Simulation summary

| Compound | Symmetry | Theory | Result |
|---|---|---|---|
| Fr2NaAl3F12 | R-3m | r²SCAN | energy above hull 0.0 meV/atom; density 4.89 g/cm³; formation energy with spin-orbit coupling -3.651 eV/atom |
| PdPtAl2 | Fm-3m | r²SCAN | absorption of a small sphere in water (400 to 700 nm) 31 μm²/μm³; absorption of a small sphere in water (700 to 1350 nm) 1.2 μm²/μm³ |
| Zr2TiSe4 | C2/m | r²SCAN | elastic constant (C44) 53.4 GPa; elastic constant (C55) 49.0 GPa; elastic constant (C66) 47.0 GPa; elastic constant (C15) -14.3 GPa; elastic constant (C25) 13.2 GPa; elastic constant (C35) 15.3 GPa |
| HfTiZn4 | F-43m | r²SCAN | electrons per atom (filled shells, Hf 5d) 3.7; band centre from the Fermi level (filled shells, Hf 5d) -1.99 eV; electrons per atom (filled shells, Ti 3d) 3.1; band centre from the Fermi level (filled shells, Ti 3d) -1.23 eV; electrons per atom (filled shells, Zn 3d) 9.9; band centre from the Fermi level (filled shells, Zn 3d) -7.56 eV |